Simulation summary

Within rev-vdW-DF2, Sn(NMe2)4 adsorbed on bare Pt(111) (coverage 0.94 × 10¹⁴ cm⁻², molecular state) (remark: partly dissociated, with a bond stretched by over 18%) is found to have a length of the shortest adsorbate-to-surface Sn-Pt bond of 2.75 Å.